First-principles data

hexagonal HfB2 was studied in B3LYP, where its cell parameter a equals 3.144 angstrom and its unit-cell parameter c equals 3.530 angstrom. When HfB2 (P6/mmm) is measured, a = 3.14, c = 3.47 Å (C32).
Within DFT-PBEsol, Tl2Te (C2/c) is found to have a formation energy of -0.24 eV/atom. When Tl2Te (C2/c) is measured, the formation enthalpy is -80.3 kJ/mol (298 K).